1. orthorhombic C1 La2 Ru1 (space group Immm): DFT-r2SCAN density of states within about 0.2 eV of the Fermi level 0.739 states/eV per atom, mean Fermi velocity 4.176 10⁵ m/s, Drude plasma energy (mean over directions) 4.003 eV, resistivity times mean free path, ρλ (mean over directions) 15.43 10⁻¹⁶ Ω m²
2. cubic Cu3 Ni1 (space group Pm-3m), same cell size and shape as NiPt$_3$: DFT-PBEsol (remark: doubtful) density of states within about 0.2 eV of the Fermi level 0.660 states/eV per atom, mean Fermi velocity 3.479 10⁵ m/s
3. tetragonal Cu1 S4 Sb1 Tl2 (space group I-42m): r2SCAN+SOC density of states within about 0.2 eV of the Fermi level 0.149 states/eV per atom
4. orthorhombic Al1 Ta2 Zn1 (space group Amm2), +1% (001) biaxial strain: DFT-r2SCAN density of states within about 0.2 eV of the Fermi level 0.431 states/eV per atom, mean Fermi velocity 4.218 10⁵ m/s, energy relative to the unstrained cell 3.411 meV/atom, mean in-plane stress, positive in tension 3.309 GPa
5. monoclinic Ag1 Au1 Zn8 (space group P2/m): BEEF-vdW density of states within about 0.2 eV of the Fermi level 0.303 states/eV per atom
6. Ru2AlSi (space group Fm-3m), +1% uniaxial strain along [110]: N12-SX density of states within about 0.2 eV of the Fermi level 0.252 states/eV per atom, mean Fermi velocity 9.550 10⁵ m/s
7. orthorhombic Nb1 Pt8 V1 (space group Cmmm), same cell size and shape as NbVAu$_8$: DFT (LDA) density of states within about 0.2 eV of the Fermi level 1.367 states/eV per atom
8. monoclinic ordered Si$_{2.5}$Ge$_{0.5}$C$_2$ (space group Cm): DFT-HSE06 density of states within about 0.2 eV of the Fermi level 0.078 states/eV per atom
9. full-Heusler HfPd$_2$Sn: PBEsol+D3(BJ)-ATM density of states within about 0.2 eV of the Fermi level 0.393 states/eV per atom, mean Fermi velocity 5.302 10⁵ m/s
10. full-Heusler MnCo$_2$Al: r2SCAN-L density of states within about 0.2 eV of the Fermi level 0.527 states/eV per atom, mean Fermi velocity 1.765 10⁵ m/s, spin polarisation near the Fermi level 70.57 %, largest spin moment on one atom 2.741 μB
11. tetragonal Al2 Cu1 Ru3 (space group P4/mmm): DFT-HSE06 density of states within about 0.2 eV of the Fermi level 0.806 states/eV per atom
12. cubic Ag1 Sn1 Y2 (space group Fm-3m): DFT (LDA) density of states within about 0.2 eV of the Fermi level 0.985 states/eV per atom, mean Fermi velocity 2.264 10⁵ m/s, shear modulus (Hill average) 27.41 GPa, Young's modulus (Hill average) 73.93 GPa, elastic constant C11 99.82 GPa, elastic constant C12 71.96 GPa
13. orthorhombic Si4 Ta1 Ti1 (space group Amm2), same cell size and shape as ZrTiSi$_4$: DFT (LDA) density of states within about 0.2 eV of the Fermi level 0.512 states/eV per atom
14. tetragonal Hf2 Si1 (space group I4/mcm): LDA (VWN) density of states within about 0.2 eV of the Fermi level 0.425 states/eV per atom
15. orthorhombic Al5 Mo1 Pt1 Ti1 (space group Pmm2): WC density of states within about 0.2 eV of the Fermi level 0.575 states/eV per atom
16. trigonal S6 Sn1 Ta1 Ti1 (space group P3m1): rVV10 density of states within about 0.2 eV of the Fermi level 0.339 states/eV per atom
17. InBPSb (space group R3m): DFT-r2SCAN density of states within about 0.2 eV of the Fermi level 0.227 states/eV per atom
18. hexagonal C1 Hf2 Si1 (space group P6$_3$/mmc): MS2 density of states within about 0.2 eV of the Fermi level 0.302 states/eV per atom
19. tetragonal Cr1 Ta3 (space group P4/mmm): DFT (LDA) density of states within about 0.2 eV of the Fermi level 1.228 states/eV per atom, mean Fermi velocity 4.818 10⁵ m/s
20. orthorhombic N3 Nb1 Ti2 (space group Immm): DFT-HSE06 density of states within about 0.2 eV of the Fermi level 0.314 states/eV per atom, shear modulus (Hill average) 195.5 GPa, Young's modulus (Hill average) 488.2 GPa, Poisson's ratio (Hill average) 0.249, longitudinal speed of sound in a polycrystal 9.433 km/s, transverse speed of sound in a polycrystal 5.457 km/s
21. tetragonal Co3 Fe2 Mn1 (space group P4/mmm), -2.4% (110) biaxial strain: BLYP density of states within about 0.2 eV of the Fermi level 0.586 states/eV per atom, spin polarisation near the Fermi level -8.67 %, largest spin moment on one atom 3.077 μB
22. tetragonal Pd1 Ru1 Ti4 (space group P4/mmm): DFT-PBEsol density of states within about 0.2 eV of the Fermi level 0.681 states/eV per atom, shear modulus (Hill average) 80.91 GPa, Young's modulus (Hill average) 209.0 GPa, elastic constant C11 289.0 GPa, elastic constant C12 106.5 GPa, elastic constant C13 124.1 GPa
23. tetragonal Al1 In2 La1 Zn1 (space group I4mm): vdW-DF3-opt1 density of states within about 0.2 eV of the Fermi level 0.285 states/eV per atom
24. tetragonal Si1 V1 Zr1 (space group P4/nmm), same cell size and shape as NbVSi: SCAN density of states within about 0.2 eV of the Fermi level 0.430 states/eV per atom
25. anti-CdI2-type Ta$_2$C, +1.6% (11-20) biaxial strain: DFT-PBEsol density of states within about 0.2 eV of the Fermi level 0.238 states/eV per atom, energy relative to the unstrained cell 11.70 meV/atom, mean in-plane stress, positive in tension 8.319 GPa
26. rhombohedral In2 S2 Te1 (space group R3m): LDA (VWN) density of states within about 0.2 eV of the Fermi level 0.261 states/eV per atom
27. tetragonal Mg1 Pb1 Y1 Zn2 (space group I-4m2): SCAN density of states within about 0.2 eV of the Fermi level 0.232 states/eV per atom
28. tetragonal Ta4 V1 W1 (space group P4/mmm): HSEsol density of states within about 0.2 eV of the Fermi level 0.913 states/eV per atom
29. tetragonal Hf1 Mo3 (space group P4/mmm): DFT-HSE06 density of states within about 0.2 eV of the Fermi level 0.597 states/eV per atom, mean Fermi velocity 7.105 10⁵ m/s, shear modulus (Hill average) 64.34 GPa, Young's modulus (Hill average) 176.3 GPa, elastic constant C11 311.7 GPa, elastic constant C12 224.8 GPa
30. tetragonal Bi (space group I4/mmm): DFT-PBEsol density of states within about 0.2 eV of the Fermi level 0.705 states/eV per atom, mean Fermi velocity 12.83 10⁵ m/s, elastic constant C11 93.14 GPa, elastic constant C12 32.44 GPa, elastic constant C13 56.30 GPa, elastic constant C33 58.00 GPa
31. tetragonal Bi2 Mn2 Sr1 (space group I4/mmm), 0.5 GPa: optB86b-vdW density of states within about 0.2 eV of the Fermi level 0.186 states/eV per atom, largest spin moment on one atom 3.626 μB
32. trigonal As1 Ga2 In2 Sb3 (space group P3m1), -3% (0001) biaxial strain: r2SCAN+rVV10 density of states within about 0.2 eV of the Fermi level 0.065 states/eV per atom